Simulation summary

formula  system  method  remark  initial-state ΔBE(O 1s) vs. the O mean in the defect-free film [eV]  defect-induced initial-state shift in the O 1s binding energy of the same atom [eV]
amorphous InGaZnO4 of low density (4.75 g/cm³)  O atom (bonded to 1 In, 1 Ga and 1 Zn; 2.68 Å from the defect) at interstitial H (charge -1; as a hydroxyl; nearest metals Ga at 2.4 Å, Zn at 2.6 Å, In at 2.6 Å, Ga at 3.0 Å and Ga at 3.1 Å)  r²SCAN  not checked against measurements; a learned potential made the glass; metals trap two of the electrons, and in HSE06 such forms are almost never as stable as charge +1; includes a lasting rearrangement of the glass; without the cell's charged background, about 0.2 eV higher per unit of positive charge; with the core hole its sign may differ  -0.47  0.14